DFT results

1. TaHfOx glass (Ta:Hf = 55:45): DFT-r2SCAN (remark: a learned potential made the glass) static dielectric constant 18.564
2. Si-Al-Ca-O-N glass (cation ratio Si:Al:Ca = 48:40:12, N/(N+O) = 0.11): DFT-r2SCAN (remark: a learned potential made the glass) static dielectric constant 7.066
3. amorphous Si65Ge26P9 oxide: DFT-r2SCAN (remark: a learned potential made the glass) static dielectric constant 4.291
4. NbAlOx glass (Nb:Al = 69:31): DFT-r2SCAN (remark: a learned potential made the glass) static dielectric constant 16.370
5. Ge–Se–S glass (7 at.% Ge, 86 at.% Se and 7 at.% S): DFT-r2SCAN (remark: a learned potential made the glass) static dielectric constant 8.184
6. amorphous In64W20Ga9Sn7 oxide: DFT-r2SCAN (remark: a learned potential made the glass) static dielectric constant 17.337
7. Ge–Si–Te glass (19 at.% Ge, 44 at.% Si and 37 at.% Te): DFT-r2SCAN (remark: a learned potential made the glass) static dielectric constant 15.675
8. Al-Si-O-N glass (cation ratio Al:Si = 95:5, N/(N+O) = 0.1): DFT-r2SCAN (remark: a learned potential made the glass) static dielectric constant 8.826
9. hafnium titanium silicon oxide glass (Hf0.58Ti0.33Si0.09O2): DFT-r2SCAN (remark: a learned potential made the glass) static dielectric constant 20.213
10. amorphous B54Mg34Si12 oxide: DFT-r2SCAN (remark: a learned potential made the glass) static dielectric constant 5.522
11. amorphous Si10As5Te50S35: r²SCAN+rVV10 (remark: a learned potential made the glass; the alloy has partly unmixed) static dielectric constant 23.8
12. hafnium lanthanum oxide glass (La/(Hf+La) = 0.05): DFT-r2SCAN (remark: a learned potential made the glass) static dielectric constant 18.562